I4MgV (R-3m), uniaxially strained by +3.6% along [11-20]; HSE06+D3(BJ) (remark: doubtful: the k-points may have missed a band edge, or a crossing of bands); calculated band gap: 3.5 eV